Simulation summary

Q: What does PBEsol ΔSCF on r²SCAN+rVV10 geometries give for a surface F atom (bonded to Al, and to Hf of the adsorbate; 0.1 Å below the adsorbate-free surface's top heavy atom; F-Al 1.73 Å, F-adsorbate Hf 2.19 Å) beside reacted HfCl4 (split into Cl3Hf (on F) and Cl (on Al)) on fluorinated α-Al2O3(1-102), with 8.2 terminal F and 8.2 bridging F per nm² (coverage 0.82 per nm²) (remark: its lab check passed, but had no case like this; the surface is metastable, as it has a lower form; other products may be lower)?
A: The BE(F 1s) relative to E_vac of the surface prior to adsorption (single-line experimental calibration) is 695.02 eV.

Task: estimate the PBEsol ΔSCF on HSE06 geometries result for an added F atom (bonded to 1 Ga at 1.84 Å and 1 Al at 2.10 Å with an angle of 149°; 0.7 Å into the amorphous Al2SiO5 from the interface at the Ga face (0001) of GaN) at a Ga dangling bond (backed by three N) with added F (charge 0; 0.2 Å into the GaN from the interface at the Ga face (0001) of GaN) in a stack of Al2SiO5/GaN(0001) (remark: atoms' shifts narrowly missed their lab check; one small model of the interface).
Answer: F 1s line position on the binding-energy scale (GaN VBM at zero, calibrated to one measured line) 683.42 eV

Task: estimate the HSE06 ΔSCF on r²SCAN+rVV10 geometries result for an F atom (in F4H3N2W; bonded to W) of the adsorbed product of the step O-WF5* + N2H4 → O-WF4(NHNH2)* + HF (earlier: WF6 binds at O-H and loses F as HF) on α-cristobalite SiO2(101) with 4.9 single silanols per nm² (coverage 0.61 per nm²) (remark: its lab check passed, but had no case like this; the product may have lower forms; less sure, as electrons probably drifted into a level that the hole pulls down).
Answer: BE(F 1s) relative to E_vac of the surface prior to adsorption (single-line experimental calibration) 691.23 eV

Task: estimate the PBEsol ΔSCF on r²SCAN+rVV10 geometries result for an F atom (in F5W; bonded to W; one of 2 alike) of the adsorbed product of the step WF6 → WF5* + F* on MgO(100) (clean surface) (surface coverage 0.71 nm⁻²) (remark: its lab check passed, but had no case like this; the product may have lower forms).
Answer: BE(F 1s) relative to E_vac of the surface prior to adsorption (single-line experimental calibration) 688.97 eV